Calculated properties

Within r2SCAN+rVV10, Na$_2$BaAs$_4$ (C2/c, monoclinic) is found to have a minimum As–As interatomic distance of 2.43 Å, a minimum sodium–arsenic bond distance d$_{min}$ of 3.02 Å and a minimum barium–arsenic bond distance d$_{min}$ of 3.30 Å.

Within r²SCAN, Fe$_2$Si$_3$ (P$\bar{4}$c2, tetragonal) is found to have a density ρ of 5.55 g/cm3.